Computed values

Formula  System  Theory  Remark  Result
amorphous HfO2 surface with 6.7 F atoms per nm²  reaction [C2H6N]* + MoO2Cl2 → Cl* + [C2H6N]MoO2Cl at a full inhibitor layer of (dimethylamino)trimethylsilane (bound by SiMe3(NMe2) + F* → C2H6N* + SiC3H9F; 2.5 per nm²), in-plane cell area 1.19 nm²  ωB97M-V//r2SCAN+rVV10  not checked against measurements; from a constrained structure, not a true saddle; one patch of a glass that a learned potential made; the slab has a lower form  ETS relative to the separated reactants -0.15 eV; surface reaction barrier starting from the adsorbed state 1.14 eV
Cu (111), bare  reaction Ru(EtCp)2 → C14H17Ru* + H* (by C-H scission; Ru(EtCp)2 = bis(ethylcyclopentadienyl)ruthenium) at a full inhibitor layer of 1,3-diisopropylimidazol-2-ylidene (bound by IiPr → IiPr*; 1.3 per nm²), in-plane cell area 1.48 nm²  rev-vdW-DF2//r2SCAN+rVV10  not checked against measurements  ETS relative to the separated reactants 1.72 eV; surface reaction barrier starting from the adsorbed state 2.40 eV; ΔE‡ shift of the TS level by the inhibitor (inhibited − uninhibited, best site on each) 1.38 eV; reaction energy with the products still adsorbed, referenced to the separated reactants 1.09 eV